formula & symmetry & theory & bulk modulus B [GPa] \\
\hline
orthorhombic Co2VN3 & Imm2 & r2SCAN & 158 \\
Ba2CrS4 & I4/mmm & r2SCAN & 54 \\